First-principles data

formula	symmetry	system	method	remark	result
Au6SnGe	Pmm2	-	DFT (PBE)	-	density of states N(E) averaged over approximately E_F ± 0.2 eV 0.285 states/eV per atom
S1 Se1 Ta1	-	2D form	DFT (PBE)	-	density of states N(E) averaged over approximately E_F ± 0.2 eV 0.769 states/eV per atom
Si4CSn3	Pm	+3% uniaxial strain along [010], other dimensions held	DFT-LDA	-	density of states N(E) averaged over approximately E_F ± 0.2 eV 0.135 states/eV per atom; strain energy 6.684 meV/atom; axial stress under uniaxial loading (tensile positive) 3.277 GPa
rock salt cadmium oxide	-	-	LDA (VWN)	doubtful	density of states N(E) averaged over approximately E_F ± 0.2 eV 0.053 states/eV per atom
L12 TiPt3	Pm-3m	-	optB88-vdW	doubtful	density of states N(E) averaged over approximately E_F ± 0.2 eV 0.365 states/eV per atom
hexagonal Mo1 Nb1 Se2 Te2	P-6m2, #187	at 1.5 GPa	r2SCAN meta-GGA	doubtful: the average over energy may be far from the value at the Fermi level itself, and can even change the other way	density of states N(E) averaged over approximately E_F ± 0.2 eV 0.819 states/eV per atom
orthorhombic Au1 Sn4	Ccce, #68	+2.4% uniaxial strain along [001]	DFT-LDA	-	density of states N(E) averaged over approximately E_F ± 0.2 eV 0.444 states/eV per atom; axial stress under uniaxial loading (tensile positive) 1.677 GPa
AuCu3-type ScGa3	-	on the lattice of ScAl3	r2SCAN meta-GGA	-	density of states N(E) averaged over approximately E_F ± 0.2 eV 0.398 states/eV per atom; average Fermi velocity 7.148 10⁵ m/s; G_H 40.59 GPa; Hill-averaged Young's modulus 104.0 GPa; elastic constant C11 141.7 GPa; elastic constant C12 48.36 GPa
cubic Nb (niobium)	Im-3m, #229	-	DFT (PBE)	-	density of states N(E) averaged over approximately E_F ± 0.2 eV 1.537 states/eV per atom; average Fermi velocity 5.529 10⁵ m/s
Ga2 Se1 Te2	-	2D form	DFT (PBEsol)	-	density of states N(E) averaged over approximately E_F ± 0.2 eV 0.374 states/eV per atom
Ti2GeO3	P-6m2	-	DFT (PBE)	-	density of states N(E) averaged over approximately E_F ± 0.2 eV 0.661 states/eV per atom
hexagonal Hf1 Mo1 Te4	P-6m2, #187	on the lattice of TiMoTe4	rev-vdW-DF2	-	density of states N(E) averaged over approximately E_F ± 0.2 eV 0.331 states/eV per atom